First-principles data

At the DFT (r2SCAN) level, Tl2ZrF6 (P-3m1) (at 7.5 GPa) shows a lowest zone-center optical phonon frequency (negative if imaginary) of 60.40 cm^-1, an ε∞ (isotropic average) of 3.236, a n∞ (orientational average) of 1.799 and a Δn (ne − no) of -0.047. According to r2SCAN+D3(BJ), SrO2 (Cmcm) (+2.25% axial strain in the [001] direction) has a lowest zone-center optical phonon frequency (negative if imaginary) of 82.74 cm^-1, an ε∞ (isotropic average) of 2.683 and a n∞ (orientational average) of 1.638. According to DFT (r2SCAN), InAl3Se4 (Pm-3m) (uniaxial [110] strain of +1.6%, laterally clamped) has a lowest zone-center optical phonon frequency (negative if imaginary) of -49.09 cm^-1. According to DFT (r2SCAN), In5N4P (R3m) (-0.75% axial strain in the [0001] direction) has a lowest zone-center optical phonon frequency (negative if imaginary) of 38.73 cm^-1.